First-principles data

With DFT (r2SCAN), we obtain for Hf0.5Zr0.5O2 in the orthorhombic Pbcn structure with 3.12% Ge substitution on the cation sublattice (stress-free, one quasi-random Zr16Hf15GeO64 cell) (remark: not checked against measurements) a calculated bandgap energy (counting any defect levels) of 4.56 eV.
With HSE06 on r2SCAN+rVV10 geometries, we obtain for wurtzite Al0.67Sc0.33N doped with 12.5% La on the cation sites (stress-free, one quasi-random Al26Sc16La6N48 cell, uniform polarization reversal through the layered hexagonal structure) a calculated bandgap energy (at the transition state) of 2.40 eV.